Task: estimate the r2SCAN+rVV10 result for hexagonal In$_2$S$_4$Zn (P$\bar{3}$m1) (temp. 300 K).
Answer: lattice thermal conductivity 4.0 W/(m·K), lattice thermal conductivity κ$_l$ in the absence of isotopic disorder 4.1 W/(m·K), lattice thermal conductivity of a polycrystal with 100 nm grains 2.8 W/(m·K), lattice contribution to the thermal diffusivity 2.5 mm²/s, volumetric heat capacity at constant volume 1.64 MJ/(m³ K) and heat-capacity-weighted phonon–phonon linewidth in per cent of frequency 6.5

Q: What does DFT-r2SCAN give for orthorhombic BaGa$_2$O$_4$ (Cmc2$_1$) (temp. 600 K)?
A: The phonon thermal conductivity along the a axis is 1.4 W/(m·K), the κ$_{lat}$ (b axis) is 1.4 W/(m·K) and the κ$_{ph}$ ∥ c is 1.5 W/(m·K).

Task: estimate the r2SCAN+U result for tetragonal CrInMgO$_4$ (P4$_1$22) (temp. 300 K).
Answer: phonon thermal conductivity along the a axis 22 W/(m·K), κ$_{lat}$ (b axis) 22 W/(m·K) and κ$_{ph}$ ∥ c 24 W/(m·K)

Q: What does r2SCAN+rVV10 give for hexagonal La3AgGeTe7 (P6_3, No. 173) (calculated at 300 K)?
A: The phonon thermal conductivity along the a axis is 1.0 W/(m·K), the κ$_{lat}$ (b axis) is 1.0 W/(m·K) and the κ$_{ph}$ ∥ c is 1.2 W/(m·K).